{"compound": "In2GaAl3As6", "space_group": "P3m1", "system": "neutral Al vacancy (site 1 of 3), 36-atom cell", "method": "r2SCAN+rVV10", "remark": "doubtful", "net spin magnetization integrated over the cell [μB]": 0.333, "maximum site-projected spin moment [μB]": 0.033}
{"compound": "(010)-oriented La6PtSe5 surface", "space_group": "C2/m", "system": "6.4 Å thin film", "method": "DFT (PBEsol)", "theoretical energy gap [eV]": 0.00}
{"compound": "TlI3", "space_group": "Pnma", "system": "(001) surface, 9.6 Å film", "method": "HSE06 hybrid DFT", "theoretical energy gap [eV]": 2.74}
{"compound": "Li2H8AsPC2O6", "space_group": "P21", "method": "MACE-MPA-0+D3(BJ) (machine-learned potential)", "mixing enthalpy with respect to P21/c LiH4PCO3 and P21/c LiH4AsCO3 [meV per atom]": 0.292}
{"compound": "SrCaLaFe3O9", "space_group": "P3m1", "method": "r2SCAN meta-GGA", "ρ [g/cm^3]": 5.705, "nearest-neighbor distance averaged over all atoms [angstrom]": 2.063, "a-axis lattice constant [angstrom]": 5.414, "cell length c [angstrom]": 6.628, "avg. distance from Sr to its 12 NNs [angstrom]": 2.723, "avg. distance from Ca to its 12 NNs [angstrom]": 2.706}
{"compound": "Si5C7", "space_group": "Pm", "system": "neutral C vacancy defect (site 6 of 7), Si-rich limit, 24-atom supercell", "method": "MACE-MPA-0 (machine-learned potential)", "E_form [eV]": 1.38}
{"compound": "Rh2ZnB", "space_group": "P21/m", "system": "neutral Zn vacancy defect, 32-atom host supercell, chemical potentials taken from the elemental phases", "method": "r2SCAN+SOC", "remark": "doubtful: it includes the strain energy of another functional's geometry", "E_form [eV]": 2.00}
{"compound": "CdO (cadmium(II) oxide)", "space_group": "P63/m", "system": "(10-10) facet, 4.9 Å thin film", "method": "HSE06 hybrid DFT", "electron affinity χ [eV]": 4.26}
{"compound": "(110)-oriented rocksalt strontium polonide surface", "system": "11.9 Å thin film", "method": "HSE06 hybrid DFT", "theoretical energy gap [eV]": 1.60}
{"compound": "(110)-oriented ordered Hf0.5Zr0.5O2 surface", "space_group": "I41/amd", "system": "5.3 Å thin film", "method": "r2SCAN meta-GGA", "ionization energy [eV]": 4.40}
{"compound": "HgZn5Se2Te4", "space_group": "P3", "method": "vdW-DF2", "theoretical maximum bandgap in the neighbourhood of the Fermi energy [eV]": 0.394, "theoretical electronic gap between occupied and empty levels [eV]": 0.394}
{"compound": "KSnF3 (potassium trifluorostannate(II))", "space_group": "R-3", "system": "(10-11) facet, 21.4 Å thin film", "method": "HSE06 hybrid DFT", "theoretical smallest direct gap [eV]": 4.686}
{"compound": "(100)-oriented KLiZnTe2 surface", "space_group": "C2/m", "system": "18.0 Å thin film", "method": "HSE06 hybrid DFT", "ionization energy [eV]": 4.64}
{"compound": "TiTaIr2Co4", "space_group": "P4mm", "system": "Ru incorporated on the Ir sublattice, 1 in every 8 substituted", "method": "SCAN+rVV10", "density of states within about 0.4 eV of the Fermi energy [states/eV per atom]": 0.827}
{"compound": "TiV5Pd2", "space_group": "P-4m2", "method": "r2SCAN meta-GGA", "a-axis lattice constant [angstrom]": 4.812, "cell length c [angstrom]": 4.837}
{"compound": "Ti6Fe2CoIr3", "space_group": "I4mm", "method": "PET-OMat-S (machine-learned potential)", "enthalpy of formation [eV per atom]": -0.64}
{"compound": "V2MoAl", "space_group": "P42/mmc", "system": "W incorporated on the Mo sublattice, 25% W doping", "method": "optB88-vdW", "density of states within about 0.4 eV of the Fermi energy [states/eV per atom]": 1.173}
{"compound": "Y3SeS2", "space_group": "P-3m1", "method": "r2SCAN meta-GGA", "density of states within about 0.4 eV of the Fermi energy [states/eV per atom]": 0.468}
{"compound": "V5Ir", "space_group": "Cmmm", "system": "(100) surface, 8.5 Å film", "method": "vdW-DF2", "workfunction [eV]": 5.01}
{"compound": "NaLiBa2H6", "space_group": "P4/mmm", "method": "DFT-LDA", "theoretical maximum bandgap in the neighbourhood of the Fermi energy [eV]": 1.809, "theoretical electronic gap between occupied and empty levels [eV]": 1.809}
{"compound": "ordered Sn0.25Ge0.1875Si0.5625", "space_group": "Pm", "system": "In incorporated on the Sn sublattice (next to 2 Si and 2 Sn), 1 in every 8 substituted", "method": "DFT-LDA", "remark": "doubtful: it includes the strain energy of another functional's geometry", "substitutional energy [eV]": 0.36}
{"compound": "Ti4C3Bi", "space_group": "R-3m", "method": "mBEEF", "theoretical energy gap [eV]": 0.00}
{"compound": "(10-11)-oriented Ca4S3 surface", "space_group": "R-3m", "system": "6.8 Å thin film", "method": "DFT (PBEsol)", "surface energy per unit area [J/m^2]": 1.04}
{"compound": "In3Ga5Se4S4", "space_group": "P3m1", "system": "I incorporated on the Se sublattice (site 4 of 4), 1 in every 12 substituted", "method": "SCAN+rVV10", "theoretical maximum bandgap in the neighbourhood of the Fermi energy [eV]": 0.899, "theoretical electronic gap between occupied and empty levels [eV]": 0.000}
{"compound": "P2S7", "space_group": "P-1", "system": "neutral P vacancy defect (site 1 of 2), P-rich limit, 36-atom supercell", "method": "r2SCAN+D4", "remark": "doubtful: it includes the strain energy of another functional's geometry", "E_form [eV]": 2.05}
{"compound": "(100)-oriented ScMn2Al5 surface", "space_group": "I4/mmm", "system": "5.9 Å thin film", "method": "r2SCAN meta-GGA", "workfunction [eV]": 4.27}
{"compound": "(100)-oriented Li2SrGeS4 surface", "space_group": "I-42m", "system": "13.0 Å thin film", "method": "r2SCAN meta-GGA", "electron affinity χ [eV]": 4.04}
{"compound": "La2RuAgC", "space_group": "P4/mmm", "method": "DFT-LDA", "density of states within about 0.4 eV of the Fermi energy [states/eV per atom]": 0.554}
{"compound": "Cs2SrMnBr6", "space_group": "P-3m1", "system": "neutral Sr interstitial, 30-atom cell", "method": "r2SCAN+rVV10", "remark": "doubtful: the moment doesn't fit the electron count, so bands are partly filled on this k-mesh", "net spin magnetization integrated over the cell [μB]": 13.25, "maximum site-projected spin moment [μB]": 4.357}
{"compound": "(100)-oriented TiNbSb surface", "space_group": "I4mm", "system": "7.0 Å thin film", "method": "r2SCAN meta-GGA", "workfunction [eV]": 3.79}
{"compound": "Ba4Ga", "space_group": "I4/m", "method": "MS-PBEl", "density of states within about 0.4 eV of the Fermi energy [states/eV per atom]": 1.002}
{"compound": "Ti5Ru3CoCu3", "space_group": "P4mm", "method": "r2SCAN meta-GGA", "a-axis lattice constant [angstrom]": 3.131, "cell length c [angstrom]": 17.08}